{"formula": "Rh₄MoTi₅", "sg": "P4/mmm, #123", "xc": "LDA", "electronic density of states near the Fermi level (within about 0.2 eV) [states/eV per atom]": 0.909}
{"formula": "Pt₄SSe₆Te", "sg": "P3m1, #156", "xc": "BEEF-vdW", "remark": "doubtful: it includes the strain energy of another functional's geometry", "formation enthalpy [eV/atom]": -0.30}
{"formula": "Tl2CdPbS4", "sg": "I-42m", "xc": "HSE06", "calculated band gap [eV]": 1.29}
{"formula": "Li3VS3Te", "sg": "R3m", "xc": "r2SCAN", "bulk modulus B0 [GPa]": 12}